Calculated properties

* rhombohedral Zr6AlO [#148]: r2SCAN+D3(BJ) cell volume per atom 19.5 Å³/atom